SnTlAgClF$_{5}$ (No. 1) was studied in DFT (r2SCAN), where its density equals 5.148 g/cm³, its mean distance to the nearest neighbour equals 2.165 Å, its lattice constant a equals 5.743 Å, its lattice constant b equals 5.799 Å, its lattice constant c equals 6.088 Å and its mean distance from F to its nearest neighbour equals 1.979 Å. Within DFT (r2SCAN), ordered Sn$_{0.25}$Si$_{0.25}$Ge$_{0.5}$ (No. 31) is found to have a density of 4.891 g/cm³, a mean distance to the nearest neighbour of 2.457 Å, a lattice constant a of 4.094 Å, a lattice constant b of 6.806 Å, a lattice constant c of 7.117 Å and a mean distance from Ge to its 4 nearest neighbours of 2.510 Å. Ra2LaMoO6 (Fm-3m) (-1% biaxial strain in the (001) plane) was studied in DFT (r2SCAN), where its density equals 8.024 g/cm³, its mean distance to the nearest neighbour equals 2.217 Å, its shortest distance from O to its first shell of neighbours equals 1.954 Å, its longest distance from O to its first shell of neighbours equals 1.976 Å and its strain normal to the (001) plane equals 0.599 %. Sc$_{3}$GeO (No. 221) was studied in DFT (r2SCAN), where its density equals 4.595 g/cm³, its mean distance to the nearest neighbour equals 2.340 Å, its lattice constant a equals 4.323 Å and its mean distance from the Ge site to its 12 nearest neighbours equals 3.056 Å. Within r2SCAN+D3(BJ), BS (No. 42) is found to have a density of 2.583 g/cm³, a mean distance to the nearest neighbour of 1.831 Å, a lattice constant a of 3.030 Å, a lattice constant b of 13.88 Å, a lattice constant c of 5.241 Å and a mean distance from the S site to its 3 nearest neighbours of 1.941 Å. InHf$_{2}$C (No. 160) was studied in DFT (r2SCAN), where its density equals 11.40 g/cm³, its mean distance to the nearest neighbour equals 2.481 Å, its lattice constant a equals 3.306 Å, its lattice constant c equals 22.34 Å and its shortest distance from In to another atom equals 3.143 Å. When InHf2C (P63/mmc) is measured, the density is 11.57 g/cm³ (theoretical density from lattice parameters). Within DFT (r2SCAN), ScBrI$_{2}$ (No. 11) is found to have a density of 3.787 g/cm³, a mean distance to the nearest neighbour of 2.808 Å, a lattice constant a of 9.717 Å, a lattice constant b of 3.732 Å, a lattice constant c of 10.28 Å and a β of the conventional cell of 117.0 °. Within DFT (r2SCAN), CuNb$_{3}$ (No. 223) is found to have a density of 8.567 g/cm³, a mean distance to the nearest neighbour of 2.625 Å, a lattice constant a of 5.100 Å and a mean distance from the Cu site to its 12 nearest neighbours of 2.851 Å. GaIrRuCa$_{2}$Si (No. 25) was studied in DFT (r2SCAN), where its density equals 6.325 g/cm³, its mean distance to the nearest neighbour equals 2.621 Å, its mean distance from Ir to its 4 nearest neighbours equals 2.456 Å and its mean distance from Ru to its 4 nearest neighbours equals 2.456 Å. FrNa4Br5 (Immm) was studied in DFT (PBEsol), where its density equals 3.762 g/cm³, its mean distance to the nearest neighbour equals 2.968 Å, its lattice constant a equals 4.285 Å, its lattice constant b equals 6.635 Å, its lattice constant c equals 22.18 Å and its mean distance from the Na site to its 6 nearest neighbours equals 3.106 Å. SnZn4Se4Te (R3m) was studied in r2SCAN+rVV10, where its density equals 5.216 g/cm³, its mean distance to the nearest neighbour equals 2.477 Å, its lattice constant a equals 4.033 Å, its lattice constant c equals 55.86 Å and its mean distance from the Zn site to its 6 nearest neighbours equals 3.084 Å. Within DFT (PBEsol), VTiTa$_{2}$C$_{4}$ (No. 25) is found to have a density of 9.974 g/cm³, a mean distance to the nearest neighbour of 2.165 Å, a lattice constant a of 2.977 Å, a lattice constant b of 5.562 Å, a lattice constant c of 5.115 Å and a mean distance from the Ti site to its 6 nearest neighbours of 2.223 Å.